First-principles data

Task: estimate the r2SCAN with HSE06 band edges result for Zr on ZnTe(110) (remark: this method failed a lab check: a barrier's change between two contacts on one III–V crystal; this method failed a lab check: a barrier's change between two nitrides or other such compounds on Si or Ge).
Answer: φBn 0.84 eV and φBp 1.12 eV

Task: estimate the HSE06+SOC result for the MgS/CdMgS (25% Cd) heterojunction on a (001) GaAs substrate.
Answer: conduction band discontinuity ΔEc (positive if higher in Cd₀.₂₅Mg₀.₇₅S) -0.510 eV, valence band discontinuity ΔEv (positive if higher in MgS) -0.319 eV, theoretical band gap of MgS 4.534 eV and theoretical band gap of Cd₀.₂₅Mg₀.₇₅S 3.705 eV

Task: estimate the r2SCAN+rVV10 result for Mo(111) on an YCuS₂(001) substrate.
Answer: minimum interfacial distance 2.31 angstrom and interface dipole potential -0.49 eV

Q: What does DFT-HSE06 give for interstitial Na at the SiO₂/Si(110) interface, graded model (1.59×10¹⁴ per cm²) (remark: includes band bending; an idealized interface; this method failed its lab check)?
A: The ΔV_dopant (electron energy, SiO₂ − Si) is -1.80 eV.

Task: estimate the r2SCAN with HSE06 band edges result for W5Si3 on AlSb(001) (remark: this method failed its lab check).
Answer: φBn 1.02 eV and φBp 0.56 eV

Q: What does r2SCAN+rVV10 with HSE06 band edges give for Cu₂ZnSnS₄(100) deposited on NaMgF₃(010)?
A: The valence band discontinuity ΔEv (positive if higher in Cu₂ZnSnS₄) is 4.03 eV and the conduction band discontinuity ΔEc (positive if higher in Cu₂ZnSnS₄) is -4.25 eV.

Task: estimate the r2SCAN+rVV10 result for ThTe(110) on a Ti₅Si₃(101̄1) substrate.
Answer: ideal work of separation (W_sep) 2.29 J m⁻², minimum interfacial distance 2.72 angstrom and Φ(ThTe) − Φ(Ti₅Si₃) -0.97 eV

Q: What does DFT-r2SCAN give for SiO₂ with a La₃Al overlayer (remark: a learned potential made the glass)?
A: The effective work function (EWF) is 3.175 eV and the workfunction of the detached gate metal is 2.617 eV.